## WGeO4 (P4/mmm)
PBE results
remark: doubtful
mean distance from the W site to its 4 nearest neighbours: 2.102 Å

## Li6SiWO8 (Pm)
PBE results
mean distance from the W site to its 4 nearest neighbours: 1.801 Å

## WGeSiO6 (P2)
PBE results
mean distance from the W site to its 4 nearest neighbours: 1.790 Å